DFT results

Compound & Symmetry & System & Functional & Remark & Result \\
\hline
rutile TiO$_2$ & P4$_2$/mnm & silver-for-titanium substitution, N↑ − N↓ equivalent to 0 μB at q = -1 and 1 μB at q = -2, higher-lying local minimum at q = -2 & r2SCAN & the spin is unsure; a lower electronic state was found; depends on the cell's size; such energies were too low in their lab check & E$_{em}$ for electron capture at q = -1 (vertical, if radiative) 0.66 eV \\
amorphous phase of In-Ga-Zn-O with 1:1:4 cation stoichiometry & - & O atom (neighbours Zn at 1.99 Å (which has 4 O), Zn at 2.01 Å (4 O), Zn at 2.11 Å (4 O), In at 2.18 Å (6 O)), no defects, quench #4, broadening = 1 eV, energy calibrated to expt. ZnO peak & r2SCAN with half a core hole & such values missed their lab check; a learned potential made the glass & E$_{onset}$ (O K-edge, σ = 0.25 Mb) 531.79 eV; centre of gravity of the oxygen K-edge X-ray absorption spectrum over 528–548 eV 538.36 eV; photon energy of the 1st of 2 absorption maxima at the oxygen K edge 535.7 eV; energy of the 2nd of 2 maxima in the oxygen K-edge X-ray absorption spectrum 543.9 eV \\
Y-substituted wurtzite AlN (33.3% cation-site substitution) & - & (0001)-oriented film at 0% biaxial strain, single Al$_{32}$Y$_{16}$N$_{48}$ special quasirandom structure & r2SCAN+rVV10 & - & CN_eff(Al) 3.9; mean bond length around Al 1.922 Å; CN_eff(Y) 4.1; mean bond length around Y 2.228 Å; CN_eff(N) 3.4; mean bond length around N 1.967 Å \\
gas-phase reaction AlMe2(nPr) → AlHMe2 + propene & - & - & PBE0-D3(BJ) & - & magnitude of the imaginary frequency at the transition state 614 cm-1; d$_{TS}$(C-H), breaking bond 1.751 Å; d$_{TS}$(Al-C), breaking bond 2.137 Å; R$_{TS}$(Al-H) for bond formation 1.669 Å \\
P21/c monoclinic phase of ZrO$_2$ with Zn dopants at 9.38% of cation sites and charge-neutralizing O vacancies at 4.69% of sites & - & zero pressure, one Zr$_{29}$Zn$_3$O$_{61}$ SQS & r2SCAN+rVV10 & not checked against measurements & mean high-frequency relative permittivity 4.74 \\
aqueous Ge(OH)$_2$F-OGe(OH)$_3$ + HF reaction (Ge–O cleavage, GeO$_2$ cluster model) & - & 3 additional explicit waters, etchant concentration 1 mol/L, associative mechanism, alternative to the lowest-energy path located & r2SCAN-D4/SMD//B3LYP-D4 & this method missed its lab check & Δ‡G at 25 °C (greatest increase from the reactants or any preceding local minimum) 30.3 kJ/mol \\
InGaZnO$_4$ (amorphous) & - & O atom (bonded to 1 In, 2 Ga and 1 Zn at 1.91 to 2.33 Å), sample 1, generated by quenching, no defect introduced & r2SCAN & such values missed their lab check; a learned potential made the glass & oxygen-17 quadrupolar coupling C_Q -3.00 MHz; asymmetry parameter of the nuclear quadrupole interaction 0.53 \\
amorphous ZrO2 between TiN(001) electrodes with 5.2 more O per nm² & - & O atom (bonded to 3 Zr at 2.08 to 2.22 Å; 4.0 Å into the amorphous ZrO2 from the electrode's outer plane) in a stack & PBEsol ΔSCF on r2SCAN geometries & atoms' shifts narrowly missed their lab check; one small model of the interface; the oxide's binding energies are probably too high & binding energy of the oxygen 1s core level from the Fermi energy, calibrated using one experimental line 529.87 eV \\